Crystal & Symmetry & Functional & Remark & E_mix (ref. SnPb₅S₃Te₃ and SnPb₅S₃Se₃, both Cm) [meV/atom] \\
\hline
SnPb₅S₃TeSe₂ & Cm & HSE06 & doubtful: it includes the strain energy of another functional's geometry & 1.258 \\